Computed values

Task: estimate the rev-vdW-DF2 result for an ordered monolayer of the sulfonic acid C18H38O3S (R-SO3H → RSO3* + ½ H2, R = octadecyl) on bare (100)-oriented TiN surface (coverage 3.2 molecules nm⁻², 2 per surface cell) (remark: this kind of calculation missed its lab check; such tilts were far too large).
Answer: mean tilt of the tails from the surface normal 56 degrees

Task: estimate the rev-vdW-DF2 result for an ordered monolayer of C6H6O (R-OH → RO* + H*, R = phenyl, H* on a surface anion) on bare tetragonal SrTiO3(001), SrO-ended (coverage 4.95 molecules nm⁻², 3 per surface cell) (remark: this kind of calculation missed its lab check; such tilts were far too large).
Answer: mean tilt of the tails from the surface normal 16 degrees

Q: What does rev-vdW-DF2 give for an ordered monolayer of the thiol C11H24OS (R-SH → RS* + H*, R = 11-hydroxyundecyl, H* on a surface anion) on bare (10-10)-oriented AlN surface (coverage 4.32 molecules nm⁻², 2 per surface cell) (remark: this kind of calculation missed its lab check; such tilts were far too large)?
A: The mean tilt of the tails from the surface normal is 40 degrees.

Task: estimate the rev-vdW-DF2 result for an ordered monolayer of the phosphonic acid C11H25O4P (R-PO(OH)2 → RPO3H* + ½ H2, R = 11-hydroxyundecyl) on bare (110)-oriented RuAl surface (coverage 3.19 molecules nm⁻², 2 per surface cell) (remark: this kind of calculation missed its lab check; r2SCAN+rVV10's magnetism here may be an artefact; such tilts were far too large).
Answer: mean tilt of the tails from the surface normal 58 degrees